Calculated properties

Compound; Symmetry; Case; Theory; Remark; Result; experimental value
Ca2MgNP; P4/mmm; -; DFT-PBEsol; -; lowest optical phonon at the zone centre (negative if imaginary) 18.24 cm⁻¹; -
Sb3AsO4F4; P1; -; HSE06+D3(BJ); -; lowest optical phonon at the zone centre (negative if imaginary) 65.68 cm⁻¹; -
YNb3Al8; R3m; -; r2SCAN+SOC; -; volume 16.8 Å³ per atom; -
Ti3Fe2Zn; P4/mmm; -; MACE-MPA-0 (machine-learned potential); -; volume 13.8 Å³ per atom; -
HfW3S6Te2; P3m1; -; r2SCAN+D3(BJ); without LO-TO splitting; top optical phonon 412 cm⁻¹; -
ordered MgZr0.5Ti0.5; P4mm; -; PBEsol+DMFT; -; calculated band gap 0.00 eV; -
In2GaAsSb2; P-4m2; at 6 GPa; DFT-PBEsol; without LO-TO splitting; top optical phonon 239 cm⁻¹; -
Ni3AgAu2In6; R-3; +4.5% biaxial strain in the (0001) plane, other dimensions held; DFT (r2SCAN); without LO-TO splitting; top optical phonon 203 cm⁻¹; -
epsilon-Co3N; -; -; hybrid DFT (HSE06); doubtful; volume 11.1 Å³ per atom; -
Ti2WAl3; P2/m; -; hybrid DFT (HSE06); -; volume 15.6 Å³ per atom; -
B19 MoIr; Pmma; -3% uniaxial strain along [001], other dimensions held; DFT (r2SCAN); without LO-TO splitting; top optical phonon 249 cm⁻¹; -
MgYCu3Ag; R3m; -; HSE12s; -; volume 17.3 Å³ per atom; -
MgCdZn3Te5; R3m; -; DFT-PBEsol; -; elastic Debye temperature 194.9 K; -
VRuCuAu; Pmmm; -; DFT-PBEsol; doubtful; mean Fermi velocity 2.709 10⁵ m/s; -
ordered Ba0.5Ca0.5N6; Pm; -; PET-OMat-S (machine-learned potential); -; volume 15.3 Å³ per atom; -
Ta2VPd9; P-3m1; -; hybrid DFT (HSE06); -; "density of states within about 0.4 eV of the Fermi level 0.531 states/eV per atom; spin polarisation near the Fermi level 35.23 %; largest spin moment on one atom 2.616 μB; energy of mixing from VPd3 and TaPd3 in the Pm-3m structure -124.7 meV/atom"; -
OsCu5; Cmmm; in the OsPt5 lattice; DFT (r2SCAN); -; density of states within about 0.2 eV of the Fermi level 0.843 states/eV per atom; -
ordered Hf1.5Ti0.5Pd; P4mm; -; DFT (r2SCAN); -; density of states within about 0.4 eV of the Fermi level 0.659 states/eV per atom; -
Mg2LaPtGa; I4mm; -; mBEEF; doubtful: it includes the strain energy of another functional's geometry; energy of formation -0.73 eV per atom; -
Al3P2As; Pmm2; -; PET-OMAD-S (machine-learned potential); -; energy of formation -0.52 eV per atom; -
Lu2BiSbO6; R3; -; MACE-MPA-0 (machine-learned potential); -; "transverse speed of sound in a polycrystal 2.043 km/s; elastic Debye temperature 263.2 K"; -
BaSrAgBi; F-43m; under an applied pressure of 6 GPa; hybrid DFT (HSE06); doubtful: the gap is so narrow that the bands may be crossed or inverted; calculated smallest direct gap 0.706 eV; -
hexagonal FeGe; -; biaxially strained by +1.5% in the (10-10) plane; HISS; -; net moment 1.35 μB per atom; unstrained FeGe (B20, P213): saturation moment per atom = 0.5 μB (bulk, field-saturated helimagnet)
BaCa2Bi2; P-3m1; -; hybrid DFT (HSE06); -; volume 40.8 Å³ per atom; -